gas-phase ion-pair formation e⁻ + NbCl5(NMe3) → NbCl4(NMe3)⁺ + Cl⁻ + e⁻ by PBE0-D3(BJ)//ωB97X-D3(BJ) (remark: not checked against measurements) → thermochemical threshold energy at 0 K 6.34 eV
electron-impact ionization of gaseous MoCl5(hmds) with loss of the hmds ligand as a neutral, giving MoCl5⁺ and 2 outgoing electrons, hmds: bis(trimethylsilyl)amido by PBE0-D3(BJ)//ωB97X-D3(BJ) (remark: not checked against measurements) → thermochemical threshold energy at 0 K 10.56 eV
gas-phase dissociative ionization e⁻ + Mn(OH)(hfac) → Mn(hfac)⁺ + OH + 2 e⁻, hfac: hexafluoroacetylacetonato by PBE0-D3(BJ)//ωB97X-D3(BJ) (remark: not checked against measurements) → thermochemical threshold energy at 0 K 11.28 eV
gas-phase ion-pair formation e⁻ + Ta(NMe2)2 → Ta(NMe2)⁻ + NMe2⁺ (rearranged) + e⁻ by ωB97M-V//ωB97X-D3(BJ) (remark: not checked against measurements) → thermochemical threshold energy at 0 K 9.47 eV
the gas-phase dissociative electron attachment e⁻ + Y(NCO)3 → Y(NCO)2⁻ + NCO by B2GP-PLYP-D3(BJ)//ωB97X-D3(BJ) (remark: not checked against measurements) → thermochemical threshold energy at 0 K 3.77 eV
e + MoF5(NiPr2) → NiPr2 + MoF5+ + 2e (dissociative ionization, gas phase) by r2SCAN-D4//ωB97X-D3(BJ) (remark: not checked against measurements) → thermochemical threshold energy at 0 K 11.86 eV
gas-phase dissociative electron attachment e⁻ + MgCp(tBu) → MgCp + tBu⁻ by r2SCAN-D4//ωB97X-D3(BJ) (remark: not checked against measurements) → thermochemical threshold energy at 0 K 1.98 eV
gas-phase ion-pair formation e⁻ + W(CO)5(PMe3) → W(CO)5⁻ + PMe3⁺ + e⁻ by B2GP-PLYP-D3(BJ)//ωB97X-D3(BJ) (remark: not checked against measurements) → thermochemical threshold energy at 0 K 8.08 eV
gas-phase dissociative ionization of Fe(CO)3(py) forming pyridine⁺ and neutral Fe(CO)3 plus 2 e⁻, py: pyridine by PBE0-D3(BJ)//ωB97X-D3(BJ) (remark: not checked against measurements) → thermochemical threshold energy at 0 K 10.32 eV
AsH(NiPr2) + H⁻ channel of DEA to gaseous AsH2(NiPr2) by r2SCAN-D4//ωB97X-D3(BJ) (remark: not checked against measurements) → thermochemical threshold energy at 0 K 1.95 eV
gas-phase dissociative electron attachment e⁻ + La(OH)(OiPr)2 → La(OH)(OiPr)⁻ + OiPr by r2SCAN-D4//ωB97X-D3(BJ) (remark: not checked against measurements) → thermochemical threshold energy at 0 K 4.03 eV
gas-phase dissociative ionization of Pt(CO)2(py) forming pyridine⁺ and neutral Pt(CO)2 plus 2 e⁻, py: pyridine by B2GP-PLYP-D3(BJ)//ωB97X-D3(BJ) (remark: not checked against measurements) → thermochemical threshold energy at 0 K 9.85 eV